Computed values

[harmonic transition-state theory on RPBE//rev-vdW-DF2] reaction Ru(EtCp)(dmpd)* → Ru(EtCp)* + dmpd* on Ru(10-15) precovered with 5.9 O per nm², 1.69 nm² cell, dmpd: 2,4-dimethylpentadienyl (remark: the barrier may be far too high, as the path may not begin at the reactant's lowest pose; the layer rearranges into a higher form than its reference, and a lower one may exist; the search may have missed a lower arrangement of the layer; may be too fast, as any rise to the separated fragments isn't counted): log10 of the reaction probability per collision from the gas (300 °C, if the layer doesn't block it) = -9.9
[HSE06] GaN (gallium nitride), Zn–Li defect pair (Zn_Ga–Li_Ga), charge q = -1, electron spin 1, symmetry ≈ Cs: net spin on all the Ga atoms = -0.03 electrons, net spin on all the Li atoms = 0.07 electrons, net spin on all the N atoms = 1.95 electrons, net spin on all the Zn atoms = 0.02 electrons
[DD-PBE0 on HSE06 geometries] diamond-cubic Ge [Fd-3m], Si on Ge's site next to interstitial H, at the measured lattice, charge 0, spin 1/2, about C3v symmetry, nucleus: Ge with 4 Ge at 2.44 to 2.45 Å, 5.91 Å from the atom with the most spin, mean of 3 alike (remark: this charge is never the stable one; probably depends on the cell's size): net spin on the atom (in its Voronoi cell) = 0.011 electrons
[rev-vdW-DF2] Si2H6 adsorbed on Si-terminated tetragonal WSi2(112) precovered with 14.5 F per nm², 1.24 nm² cell (remark: the surface itself rearranges; the layer rearranges into a lower form than its reference; the layer has a lower arrangement that the search missed; may include a further rebuilding of the surface): net Bader charge on the adsorbate = 0.04 e, work function change on adsorption = -0.05 eV, highest harmonic wavenumber of the adsorbate = 2173 cm-1
[PBEsol] (001) face of silicon (2×1 structure, rest of the surface covered with H), band of the antisymmetric B-H stretch of BH2 bonded to two Si (one mode per cell) at the reacting site after the step BH3(g) → BH2* + H* (at neighbouring atoms of two dimers in one row (bare Si and bare Si)), cell covering 2.4 square nanometres (remark: not checked against measurements; the product may have lower forms): infrared intensity (per cell, field normal to the surface) = 3.9 km/mol
[PBEsol on HSE06 geometries] diamond (C), N–Be defect pair (N_C–Be_C), charge 0, spin 1/2, about Cs symmetry, nucleus: C with 3 C at 1.49 to 1.51 Å and 1 Be at 1.77 Å, with the most spin: isotropic ¹³C hyperfine coupling a = 52.9 MHz, axial ¹³C hyperfine coupling b (A∥ = a + 2b) = 32.3 MHz, net spin on the atom (in its Voronoi cell) = 0.265 electrons
[r2SCAN] β-Ga₂O₃, vacancy–Ti defect pair (V_Ga–Ti_Ga), charge state -2, at the Ga site coordinated by 4 O at 1.84–1.87 Å (remark: such values missed their lab check): initial-state O 1s binding-energy shift from the perfect crystal (mean over 2 atoms 1.9 Å from the defect's centre) = -0.99 eV, initial-state O 1s binding-energy shift from the perfect crystal (mean over 4 atoms 2.0 Å from the defect's centre) = -1.00 eV, initial-state O 1s binding-energy shift from the perfect crystal (mean over 2 atoms 3.8 Å from the defect's centre) = -2.00 eV
[binary-encounter-Bethe (BEB) theory on G0W0 levels//ωB97X-D3(BJ)] gaseous InCl2Br, name: bromodichloroindium (remark: this method missed its lab check): peak total electron-impact ionization cross section = 14.5 Å²
[r2SCAN with HSE06 band edges] GaAl3P4 [P-43m], vanadium (V, which isn't a vacancy) on Al's site, an ordered alloy (remark: this method missed its lab check on levels): zero phonon line (electron capture at charge +1) = 1.94 eV, relaxation energy (electron capture at charge +1) = 0.17 eV, mean phonon energy (electron capture at charge +1) = 44 meV, lower bound on the Huang Rhys factor (electron capture at charge +1) = 3.9, classical barrier to nonradiative capture (electron capture at charge +1) = 4.49 eV, emission width at 300 K (electron capture at charge +1) = 0.25 eV
[r2SCAN] SiC [P6₃mc], interstitial nickel at the basal 90° Shockley partial with an carbon core, 4H polytype, Burgers vector 1/3⟨1-100⟩, line along ⟨11-20⟩, glide plane (0001), core structure: glide set, with the single-period reconstruction, one defect per 12.3 Å of line: distance from Ni to its nearest atom (in the bulk, charge 0) = 1.98 Å, Löwdin charge of Ni (in the bulk, charge 0) = 0.68 e, relaxation volume (in the bulk, charge 0) = 8.6 Å³
[DD-PBE0 on HSE06 geometries] ordered Hf₀.₅Zr₀.₅O₂ [Pc], vacancy–La defect pair (V_O–La_Hf), polar orthorhombic phase, Hf and Zr in alternate (001) planes, charge 0, spin 1/2, on the O site with 2 Hf and 1 Zr at a mean 2.11 Å, about C1 symmetry, nucleus: La with 7 O at 2.30 to 2.82 Å, part of the defect, 3.7 Å from the atom with the most spin (remark: the isotropic part lacks core polarization): isotropic ¹³⁹La hyperfine coupling a = 364 MHz, axial ¹³⁹La hyperfine coupling b (A∥ = a + 2b) = 42.4 MHz
[HSE06-D3(BJ)//r2SCAN+rVV10] (0001) LaF₃ surface, ligand transfer F* + TaCl5 → Cl* + TaFCl4, which hands Cl to a top La atom (originally bonded to 9 F), simulation cell with a 1.33 nm² cross-section parallel to the surface (remark: not checked against measurements; other bonds change too): adsorption energy before reaction (negative if bound) = -2.04 eV, reaction energy (from the separated reactants to the separated products) = -0.49 eV, reaction energy (from the separated reactants to the adsorbed products, before desorption) = -2.59 eV, desorption energy of the gaseous product = 2.10 eV